Simulation summary

Formula; System; Method; Remark; Carbon–oxygen bond length [Å]; Minimum bond distance r_min(C–C) [Å]; Maximum C–C bond length [Å]; d(C–O_surf) [Å]; z coordinate relative to the highest non-hydrogen atom of the slab without adsorbate [Å]
F-terminated amorphous HfO2 (6.7 F nm⁻²); C atom (bonded to O and 2 C, and to O of the surface) of intact adsorbed hexafluoroacetylacetone (enol), coverage 0.84 per nm²; r2SCAN+rVV10; "one small patch, and a learned potential made the glass; the surface is metastable, as it has a lower form; a bond of the surface opens"; 1.36; 1.51; 1.55; 1.45; -1.6